DFT results

transition-state theory on PBEsol with r²SCAN+rVV10's prefactor run on Mn monomer at an A step (square microfacet) on Re(0001) (remark: the same calculation in r2SCAN+rVV10 missed its lab check on barriers; functionals disagree on its spin) finished: hop frequency per pathway along the bottom of the step at 25 °C = 360 s⁻¹, hop frequency per pathway along the bottom of the step at 100 °C = 37000 s⁻¹, hop frequency per pathway along the bottom of the step at 250 °C = 7.1e+06 s⁻¹, hop frequency per pathway along the bottom of the step at 400 °C = 1.3e+08 s⁻¹
transition-state theory on PBEsol run on lone Pt adatom on stepped Zr(0001) at the B step (triangular microfacet) (remark: the same calculation in r2SCAN+rVV10 missed its lab check on barriers) finished: hop frequency per pathway along the bottom of the step at 25 °C = 9.4e+09 s⁻¹, hop frequency per pathway along the bottom of the step at 100 °C = 2.5e+10 s⁻¹
transition-state theory on RPBE with PBEsol's prefactor run on lone Fe adatom on stepped Pt(111) at the B step (triangular microfacet) (remark: the same calculation in r2SCAN+rVV10 missed its lab check on barriers) finished: hop frequency per pathway along the bottom of the step at 25 °C = 1.2e+07 s⁻¹, hop frequency per pathway along the bottom of the step at 100 °C = 1.4e+08 s⁻¹, hop frequency per pathway along the bottom of the step at 250 °C = 2.2e+09 s⁻¹, hop frequency per pathway along the bottom of the step at 400 °C = 1e+10 s⁻¹
transition-state theory on r²SCAN+rVV10 run on a single Zr adatom at an A step (with a square microfacet) of Ag(111) (remark: this method missed its lab check on barriers; the adatom is metastable, as it's lower once it enters or rearranges the surface; functionals disagree on its spin) finished: hop frequency per pathway along the bottom of the step at 25 °C = 1.1e+08 s⁻¹, hop frequency per pathway along the bottom of the step at 100 °C = 8.2e+08 s⁻¹, hop frequency per pathway along the bottom of the step at 250 °C = 8.1e+09 s⁻¹, hop frequency per pathway along the bottom of the step at 400 °C = 2.9e+10 s⁻¹
transition-state theory on RPBE with r²SCAN+rVV10's prefactor run on lone Zn adatom on stepped Cu(111) at the B step (triangular microfacet) (remark: the same calculation in r2SCAN+rVV10 missed its lab check on barriers) finished: hop frequency per pathway along the bottom of the step at 25 °C = 2e+08 s⁻¹, hop frequency per pathway along the bottom of the step at 100 °C = 1.3e+09 s⁻¹, hop frequency per pathway along the bottom of the step at 250 °C = 1.1e+10 s⁻¹, hop frequency per pathway along the bottom of the step at 400 °C = 3.6e+10 s⁻¹
transition-state theory on RPBE with r²SCAN+rVV10's prefactor run on a single Sb adatom at a B step (with a triangular microfacet) of Au(111) (remark: the same calculation in r2SCAN+rVV10 missed its lab check on barriers) finished: hop frequency per pathway along the bottom of the step at 25 °C = 3.5e+06 s⁻¹, hop frequency per pathway along the bottom of the step at 100 °C = 4.7e+07 s⁻¹, hop frequency per pathway along the bottom of the step at 250 °C = 9.1e+08 s⁻¹, hop frequency per pathway along the bottom of the step at 400 °C = 4.7e+09 s⁻¹
transition-state theory on RPBE with PBEsol's prefactor run on a single Ag adatom at a close-packed step of Nb(110) (remark: the same calculation in r2SCAN+rVV10 missed its lab check on barriers; the slab's magnetism may be an artefact) finished: hop frequency per pathway along the bottom of the step at 25 °C = 4.2e+08 s⁻¹, hop frequency per pathway along the bottom of the step at 100 °C = 2.2e+09 s⁻¹, hop frequency per pathway along the bottom of the step at 250 °C = 1.5e+10 s⁻¹, hop frequency per pathway along the bottom of the step at 400 °C = 4.2e+10 s⁻¹